DFT results

When Ca5Sc3 (space group Cmmm) is calculated with PBEsol, the Debye temperature (elastic) is 191.4 K.

We ran r²SCAN on a neutral vacant Sr site (site 3 of 4) in Sr3Mg2 (space group P4/mmm, No. 123) (Mg-rich case, periodic cell with 40 atoms) and found that its formation energy E_f is 1.6 eV.

When a neutral vacant Na site in NaMnO4 (sodium manganate(VII)) (space group P21/c, No. 14) (24-atom host supercell, chemical potentials taken from the elemental phases) is calculated with LDA (remark: doubtful: it includes the strain energy of another functional's geometry), the formation energy E_f is 5.7 eV.

We ran LDA on Br at the F position (site 1 of 3) in a sheet of In3SeF7 (sublattice concentration 1/21) (remark: doubtful) and found that its CBM depth below vacuum is 4.7 eV.

When A15 Nb3Au is calculated with LDA, the electronic density of states near the Fermi level (within about 0.4 eV) is 1.135 states/eV per atom.

When HfNbAg2Ge4 (space group Imma, No. 74) is calculated with r²SCAN, the average distance from Nb to its 12 nearest neighbors is 2.972 Å.

We ran PBEsol on moncheite (platinum ditelluride) and found that its electronic density of states near the Fermi level (within about 0.4 eV) is 0.401 states/eV per atom.

We ran HSE06+D3 on In2Al5GaTe3SeS4 (space group Cm, No. 8) and found that its calculated band-gap energy is 1.2 eV.

We ran HSE06 on Ge3Pb5 (space group Fmm2, No. 42) and found that its calculated band-gap energy is 0.0 eV.

We ran r²SCAN on Hf substituting for Nb in Sr2NbN3 (space group C2/c) (1 in 4) and found that its total spin magnetic moment of the cell is 1 μB and its largest single-site spin moment (m_max) is 0.509 μB.

We ran mBEEF on Sn at the In position (site 1 of 6) in In3N2As (space group P3m1, No. 156) (sublattice concentration 1/18) and found that its calculated electronic gap between occupied and empty levels is 0.000 eV.

We ran r²SCAN on Ca3SiO (space group Pm-3m, No. 221) and found that its isotropic shear modulus μ (Hill approximation) is 55.92 GPa, its Young's modulus E in the Hill approximation is 130.9 GPa, its stiffness matrix element C11 is 143.9 GPa, its stiffness matrix element C12 is 27.33 GPa, its stiffness matrix element C44 is 54.40 GPa and its Poisson's ratio (Voigt–Reuss–Hill average) is 0.170.

We ran HSE06 on a Zr4ZnInC2(11-20) slab (space group P-6m2, No. 187) (thickness t = 6.6 Å) and found that its work function φ is 3.0 eV.

When an YZn4Ga2(110) slab (space group Cmmm, No. 65) (thickness t = 7.7 Å) is calculated with LDA, the work function φ is 4.3 eV.

When the (001) surface of ScPtIn2 (space group Cmcm) (15.1 Å film) is calculated with HSE06, the work function φ is 4.0 eV.

We ran PBEsol on the (001) surface of La2PtPd2 (space group Immm) (4.0 Å film) and found that its work function φ is 2.4 eV.

When an AgIn8(100) slab (space group I4/mmm, No. 139) (thickness t = 14.7 Å) is calculated with LDA, the work function φ is 4.2 eV.

When a 2D sheet of V2Pt3S3Se7 (space group Cm, No. 8) (1L nanosheet) is calculated with HSE06+D3(BJ) (remark: doubtful), the CBM depth below vacuum is 4.9 eV.

We ran TM on the (10-10) surface of MgLaAg2 (space group P63/mmc) (8.3 Å film) and found that its calculated band-gap energy is 0.0 eV.

We ran LDA on a neutral Al vacancy (site 2 of 4) in Rh2Ni5Al7 (space group P2/m) (28-atom cell) and found that its electronic density of states near the Fermi level (within about 0.4 eV) is 0.465 states/eV per atom.

When MoPt2SeS4Te (space group P1) is calculated with r²SCAN+rVV10, the alloy formation enthalpy from the Cm parent compounds MoPt2Se5Te and MoPt2S5Te is -4.117 meV/atom.

When Sn substituting for Ti (14-fold site) in Ti (space group P6/mmm) (1 in 36) is calculated with r²SCAN+SOC (remark: doubtful: it includes the strain energy of another functional's geometry), the substitutional energy is -0.9 eV.

We ran PBEsol on Fe substituting for Al in TiNi2Al (space group Fm-3m) (1 in 8) and found that its electronic density of states near the Fermi level (within about 0.4 eV) is 0.852 states/eV per atom, its spin polarisation in the vicinity of the Fermi level is -11.51 %, its total spin magnetic moment of the cell is 1.536 μB and its largest single-site spin moment (m_max) is 2.009 μB.

We ran HSE06 on a neutral vanadium antisite on the Al site in ZnVAlO4 (space group Imma, No. 74) (28-atom simulation cell) and found that its total spin magnetic moment of the cell is 10 μB and its largest single-site spin moment (m_max) is 1.659 μB.